DFT results

| Crystal | Symmetry | Functional | Average bond length from Si to its 6 closest atoms [angstrom] |
|---|---|---|---|
| Sn2SiGeO8 | Pmmm | r2SCAN | 1.878 |